Calculated properties

[transition-state theory on rev-vdW-DF2] Na₁ on the siloxane-bridged α-quartz SiO₂(0001) surface (remark: the same calculation in r2SCAN+rVV10 missed its lab check on barriers; the search for paths was incomplete; a saddle lies slightly off the traced path; the prefactor is assumed, and may be tenfold off): per-path rate constant for hopping in the lowest-barrier direction at 25 °C = 2.3e+10 s⁻¹, per-path rate constant for hopping in the lowest-barrier direction at 100 °C = 8.8e+10 s⁻¹, per-path rate constant for hopping in the lowest-barrier direction at 250 °C = 4.5e+11 s⁻¹
[HSE06-D3(BJ)//r2SCAN+rVV10 with a CCSD(T) cluster correction] mono-F-terminated Si(111), one F per top-layer Si, etch step (*Si)3Si• + PF5(g) → (*Si)3SiF + PF4(g) (the dangling bond taking F from PF5), 1.15 nm^2 surface supercell (remark: not checked against measurements): energy change on desorption of the gaseous product = 0.17 eV
[PBEsol at r2SCAN's lattice] monoclinic hafnium oxide (P2₁/c), complex formed by a La-on-Hf substitution and a C-on-O substitution (La_{Hf}–C_{O}), charge 0, at a 4-fold site of O, C1 symmetry, local vibrational mode: the highest of 2, mainly a stretch of O-C (remark: its lab check passed, but had no case like this): harm. freq. = 1028 cm^-1
[GGA-PBEsol] Os adatom on Ir(111) (remark: the same calculation in r2SCAN+rVV10 missed its lab check on metal adatoms; functionals disagree on its spin): E_ads (vs. isolated atom, negative = bound) = -6.525 eV
[DD-PBE0 on HSE06 geometries] monoclinic ZrO2 (P21/c), N on O's site next to N on O's site, charge -1, spin 1/2, on the O site with 4 Zr at a mean 2.21 Å and the O site with 4 Zr at a mean 2.21 Å, about Ci symmetry, nucleus: Zr with 5 O at 2.07 to 2.30 Å and 2 N at 2.12 to 2.26 Å, 2.12 Å from the atom with the most spin, mean of 2 alike (remark: this charge is never the stable one; the sign means little, as η is near 1): C_Q(⁹¹Zr) = 31.0 MHz
[HSE06] 4H-silicon carbide, Nb-on-Si substitution (Nb_{Si}), 4H polytype, charge -1, spin 1, on the quasi-cubic site of Si, about C3v symmetry, nucleus: Si with 4 C at 1.85 to 1.91 Å, 3.3 Å from the atom with the most spin, mean of 3 alike: atomic spin population (Voronoi partitioning) = 0.018 electrons, net s-electron spin within the atom's projector augmented-wave sphere = 0.005 electrons, spin-up minus spin-down p occupation in the atom's PAW sphere = 0.004 electrons, N_d↑ − N_d↓ in the atom's PAW sphere = 0.002 electrons
[rev-vdW-DF2] CH₃OH adsorbed on the Rh(111) surface with 1.3 preadsorbed acetylacetonate ligands per nm², 1.57 nm² cell, acac: acetylacetonate: shortest O–Rh bond length between adsorbate and surface = 2.23 Å, d(C–H) in the adsorbate = 1.10 Å, d(C–O) in the adsorbate = 1.44 Å, d(O–H) in the adsorbate = 0.99 Å
[r2SCAN on HSE06 geometries] rock-salt magnesium oxide, complex formed by a N-on-O substitution and a Li-on-Mg substitution (N_{O}–Li_{Mg}), charge +1, spin 1/2, about C1 symmetry, nucleus: O with 6 Mg at 2.09 to 2.14 Å, 2.79 Å from the atom with the most spin (remark: this charge is never the stable one): quadrupolar coupling constant χ of oxygen-17 = -0.76 MHz, atomic spin population (Voronoi partitioning) = 0.014 electrons
[PBEsol on HSE06 geometries] cubic boron nitride, Fe-on-B substitution (Fe_{B}), charge -1, spin 2, about D2d symmetry, nucleus: B with 4 N at 1.56 to 1.57 Å, 3.61 Å from the atom with the most spin, mean of 6 alike (remark: not a gapped ground state in this method): isotropic component of the boron-11 hyperfine interaction = -0.06 MHz, dipolar hyperfine coupling T of ¹¹B (A∥ = a_iso + 2T) = 0.51 MHz, e²qQ/h for ¹¹B = -0.17 MHz, atomic spin population (Voronoi partitioning) = 0.001 electrons
[HSE06 on r2SCAN geometries] amorphous oxide with a metal composition of In:Ga:Zn = 2:3:1, O atom (bonded to 3 In and 1 Ga at 1.99 to 2.18 Å), no defects, quench #5 (remark: such values missed their lab check; a learned potential made the glass): ¹⁷O quadrupolar coupling constant C_Q = 0.97 MHz
[r2SCAN+rVV10] SiMe3Cl adsorbed on hydroxylated α-Al2O3(0001), with 5.1 terminal OH and 5.1 bridging OH per nm², coverage 0.73 per nm², intact (remark: at best metastable, as a reacted form is lower in r2SCAN+rVV10): minimum nonbonded C(ads)···H(surf) distance = 2.27 Å, maximum adsorption-induced Si–Cl bond length change = 0.013 Å
[PBEsol + harmonic transition-state theory on rescaled r2SCAN geometries and vibrations] TaN (P-6m2), I migration by the interstitial mechanism, at rest I takes a site of N and pushes that atom out, in the fastest direction, within the (001) plane (remark: not checked against measurements; the small cell strains the interstitial, raising its energy; the small cell strains the saddle, raising its energy; one saddle of the network is mostly a move of host atoms, with an assumed prefactor; a lower path may have been missed; most of the impurity would be trapped at vacancies, so a measured diffusivity would be lower): log₁₀ D (D in m²/s) at 100 °C = -79.5, log₁₀ D (D in m²/s) at 400 °C = -47.1, log₁₀ D (D in m²/s) at 800 °C = -32.1, Arrhenius activation energy E_a of diffusion at 400 °C = 5.39 eV, log₁₀ of the diffusivity prefactor in m²/s at 400 °C = -6.8
[rev-vdW-DF2] Al adatom on monolayer MoS₂, biaxial tensile strain ε = 3%, single-adatom limit (remark: the same calculation in r2SCAN+rVV10 missed its lab check on barriers): surface migration energy by the hopping mechanism, easiest direction = 0.247 eV
[GGA-PBEsol] bare GaAs(110) surface, band of the antisymmetric Mo-O stretch of O bonded to Ga and Mo (one mode per cell) at the reacting site after the step MoO2Cl2 → MoO2Cl* + Cl*, supercell cross-section 1.4 nm² (remark: not checked against measurements; the product may have lower forms; rough, from few k-points): in-plane IR intensity per cell (x + y) = 400 km/mol
[r²SCAN] Ga-site vacancy close to the interface of SiO₂ on the polar Al₀.₂₅Ga₀.₇₅N faces, 1.2 Å deep in Al₀.₂₅Ga₀.₇₅N from interface 2, the N-polar (0001̄) face of Al₀.₂₅Ga₀.₇₅N in contact with SiO₂, 4-fold N coordinated (remark: one site in one model; the defect moves or rebonds away from this site; includes a wider rearrangement of the stack; not converged with the cell's size; the same calculation in HSE06 missed its lab check): ε(+3/+2) − E_VBM, Al₀.₂₅Ga₀.₇₅N = 0.59 eV, ε(+1/-2) − E_VBM, Al₀.₂₅Ga₀.₇₅N = 1.29 eV
[BEEF-vdW on rescaled rev-vdW-DF2 geometries] outward diffusion of N at the ferromagnetic Co(0001) surface, the most weakly bound atom of an adsorbed layer of 4.2 N atoms/nm² (2 per cell), with the others left on the surface, from its most stable site up to 2.15 Å deep to that on the surface (remark: not checked against measurements; a lower route may have been missed): E_a (overall, without ZPE) = 0.47 eV
[ωB97X-D3(BJ)] the transition state of the gas-phase oxidative addition Ir(acac)(cod) + SiH2Cl2 → IrH(SiHCl2)(acac)(cod), singlet path; acac: acetylacetonate, cod: 1,5-cyclooctadiene: magnitude of the imaginary wavenumber = 85 cm^-1, Hirshfeld partial charge summed over the first reactant's atoms = 0.05 e
[r2SCAN ΔSCF on r2SCAN+rVV10 geometries] Ge(100)-(2×1), with one OH and one H on each dimer, and every OH on the same side of the row, O atom (in O2; bonded to O, and to Ge of the surface; one of 2 alike) of reacted O3 (split into O (on Ge) and O2 (on Ge)), coverage 0.78 per nm² (remark: not checked against measurements; other products may be lower): initial-state (IS) contribution to the O 1s core-electron binding energy (CEBE) shift from O bound to another O atom in gaseous O₃ = -1.95 eV